Crystal  Space group  Case  Theory  Result
AuPt2CoGe2  P-6m2  -  MACE-MPA-0 (machine-learned potential)  heat of formation 0.00 eV/atom
Mn3Pt7  C2/m  -1% uniaxial strain along [010]  GGA-PBEsol  atomic volume 14.4 Å³ per atom
Rb2WClI2Br3  Fmm2  -  PET-OMAD-S (machine-learned potential)  atomic volume 33.0 Å³ per atom
Cr3SnO8  P2  -  DFT-LDA  net spin moment 0.50 μ_B/atom
Au5In  P-62m  -  GGA-PBEsol  electronic density of states near the Fermi level (within about 0.2 eV) 0.301 states/eV per atom
Hg4SiGe3  R3m  -  r2SCAN-L  theoretical Eg 0.00 eV
CaZn2O3  Immm  on the lattice of SrZn2O3  SevenNet-0 (machine-learned potential)  G_Hill 25.36 GPa; Young's modulus E in the Hill approximation 69.51 GPa; Poisson's ratio (Hill) 0.370; polycrystalline longitudinal sound velocity 5.094 km s⁻¹; transverse sound velocity vt of the polycrystalline aggregate 2.311 km s⁻¹; ΘD (elastic) 332.0 K
Mg3Cu3As4  P-43m  -  r2SCAN+D3(BJ)  electronic density of states near the Fermi level (within about 0.2 eV) 0.470 states/eV per atom
Mo2RhCo  P4/mmm  -  GGA-PBEsol  elastic stiffness c33 468.4 GPa; elastic stiffness c44 189.1 GPa; Poisson's ratio (Hill) 0.286; polycrystalline longitudinal sound velocity 6.635 km s⁻¹; transverse sound velocity vt of the polycrystalline aggregate 3.631 km s⁻¹; ΘD (elastic) 507.6 K
Hf4Pt3Au  Pm  -  rMS-RPBEl  electronic density of states near the Fermi level (within about 0.2 eV) 0.479 states/eV per atom
Al4Se4TeS  Pmm2  -  evGW@r2SCAN  theoretical minimum direct band gap 4.224 eV
rhombohedral perovskite BiAlO3  -  -  GGA-PBEsol  heat of formation -2.21 eV/atom
Sc2Y2GaSb5  R-3m  -  HISS  theoretical Eg 0.00 eV
C2H10BN  P21/c  external pressure of 3 GPa  PBEsol+D3(BJ)  electron effective mass 0.89 m₀
Bi2Sb4SeTe8  P3m1  -  r2SCAN+D3(BJ)  theoretical Eg 0.30 eV
methane  I-43m  -  rev-vdW-DF2  heat of formation -0.22 eV/atom